According to DFT (r2SCAN), CsTlPb (#8) has a unscreened plasma energy of free electrons of 2.89 eV, a least unscreened plasma energy over polarisations of 0.50 eV, a lowest plasmon of 7.58 eV, a sunlight absorbed by an opaque piece of 56 %, a daylight through a 10 nm film of 37 % and a width of hyperbolic range of 0.52 eV.

According to DFT (r2SCAN), La2AuAl (#123) has a unscreened plasma energy of free electrons of 4.12 eV, a lowest plasmon of 11.66 eV, a plasmonic quality −ε1/ε2 at 633 nm of 0.29, a sunlight absorbed by an opaque piece of 38 %, a daylight through a 10 nm film of 24 % and a width of hyperbolic range of 0.00 eV.

At the DFT (r2SCAN) level, Sc6InGa (P4/mmm) shows a unscreened plasma energy of free electrons of 2.66 eV, a lowest plasmon of 13.25 eV, a plasmonic quality −ε1/ε2 at 633 nm of 0.40, a sunlight absorbed by an opaque piece of 44 %, a daylight through a 10 nm film of 37 % and a width of hyperbolic range of 0.00 eV.

According to DFT (r2SCAN), CaYIn6 (#123) has a unscreened plasma energy of free electrons of 6.26 eV, a least unscreened plasma energy over polarisations of 6.16 eV, a lowest plasmon of 11.92 eV, a plasmonic quality −ε1/ε2 at 633 nm of 1.1, a sunlight absorbed by an opaque piece of 23 % and a daylight through a 10 nm film of 19 %.

At the DFT (r2SCAN) level, SnTaS2 (#194) shows a unscreened plasma energy of free electrons of 4.34 eV, a least unscreened plasma energy over polarisations of 2.40 eV, a plasmonic quality −ε1/ε2 at 633 nm of 0.21, a sunlight absorbed by an opaque piece of 49 %, a daylight through a 10 nm film of 50 % and a mean interband ε2 from 800 to 2500 nm of 10.

According to DFT (r2SCAN), CaLaCuSn (F-43m) has a unscreened plasma energy of free electrons of 2.80 eV, a lowest plasmon of 11.62 eV, a sunlight absorbed by an opaque piece of 47 %, a daylight through a 10 nm film of 21 % and a mean interband ε2 from 800 to 2500 nm of 21.

At the DFT (r2SCAN) level, Nb4Ga2CN (#164) shows a unscreened plasma energy of free electrons of 3.55 eV, a least unscreened plasma energy over polarisations of 1.60 eV, a lowest plasmon of 17.91 eV, a sunlight absorbed by an opaque piece of 45 %, a daylight through a 10 nm film of 22 % and a width of hyperbolic range of 0.00 eV.

At the DFT (r2SCAN) level, Sc2TiInN (P4/mmm) shows a unscreened plasma energy of free electrons of 2.71 eV, a least unscreened plasma energy over polarisations of 2.49 eV, a lowest plasmon of 8.67 eV, a sunlight absorbed by an opaque piece of 52 %, a daylight through a 10 nm film of 20 % and a width of hyperbolic range of 0.00 eV.